First-principles data

## ZnIn5Ga4 (C2/m), (100) surface, 8.4 Å film
r2SCAN results
remark: doubtful
surface energy: 0.39 J/m2

## LaPdSn2 (Cmcm), (001) surface, 4.6 Å film
r2SCAN results
surface energy: 0.90 J/m2

## strontium zirconium titanium oxide (Sr$_{2}$ZrTiO$_{6}$) (I4/m, no. 87), (100) surface, 8.4 Å thick film
PBEsol results
surface energy: 1.14 J/m2

## chromium nickel nitride (CrNiN$_{2}$) (I$\bar{4}$2d, no. 122), (110) surface, 7.6 Å thick film
r2SCAN results
remark: doubtful: it includes the strain energy of another functional's geometry
surface energy: 1.88 J/m2

## Ti-Cu-Al compound TiCu$_{2}$Al$_{4}$ (R3m, no. 160), (11$\bar{2}$0) surface, 5.6 Å thick film
PBEsol results
surface energy: 1.35 J/m2

## In$_{2}$SbSe(110) surface (P4/mmm, no. 123), 5.9 Å thick film
r²SCAN+D4+SOC results
remark: doubtful: it includes the strain energy of another functional's geometry
surface energy: 0.33 J/m2

## Ti3TaNb (C2/m), (110) surface, 9.6 Å film
BEEF-vdW results
remark: doubtful: it includes the strain energy of another functional's geometry
surface energy: 2.15 J/m2

## Ca2Pt2GaSn3 (Cm), (010) surface, 10.9 Å film
PBEsol results
surface energy: 0.99 J/m2